Computed values

A 2D slab of TaMoS2Se2 was studied in MS2 (remark: doubtful), where its work function equals 5.73 eV.
tetragonal SrAgSF (P4/nmm) was studied in HSE06@PBE, where its computed smallest direct gap equals 2.391 eV.
Within PBE, BaFe4Sn2 (I4/mcm) is found to have a largest spin moment on one atom of 2.420 μB.
Within PBE+D3(BJ), rhombohedral Cu2Cl3 (R-3c) is found to have a density of states within about 0.2 eV of the Fermi level of 0.575 states/eV per atom, a spin polarisation near the Fermi level of -99.50 % and a largest spin moment on one atom of 0.311 μB.
Within PBE+D4, monoclinic K4LiInF8 (C2/m) is found to have a computed smallest direct gap of 3.908 eV.
A 2D slab of Sb2SSeI2 (in-plane strain: +1.5%, biaxial) was studied in HSE06@PBE, where its ionization potential equals 6.47 eV.
monoclinic SnSi11 (Cm) was studied in PET-OMat-S (machine-learned potential), where its lowest optical phonon at the zone centre (negative if imaginary) equals 68.94 cm⁻¹.
Within PBEsol, tetragonal Ti2CuZnSi4 (P-4m2) (biaxially strained by +3.6% in the (110) plane, cell otherwise fixed) is found to have a density of states within about 0.2 eV of the Fermi level of 0.207 states/eV per atom, an energy relative to the unstrained cell of 33.74 meV/atom and a mean in-plane stress, positive in tension of 10.21 GPa.